hexagonal La2O3, O-Al pair (O_i–Al_La), charge +1, spin 1/2, about C1 symmetry, nucleus: La with 7 O at 2.34 to 2.72 Å, 4.79 Å from the atom with the most spin
functional: hybrid DFT (HSE06)
remark: the isotropic part lacks core polarization
A_iso(¹³⁹La): 16.7 MHz
axial component T of the ¹³⁹La A-tensor (A∥ = a_iso + 2T): 3.66 MHz